Task: estimate the r2SCAN result for rhombohedral SiSn in R-3m.
Answer: average DOS within approximately ±0.2 eV of the Fermi level 0.181 states/eV per atom and mean carrier speed at the Fermi energy 4.490 10⁵ m/s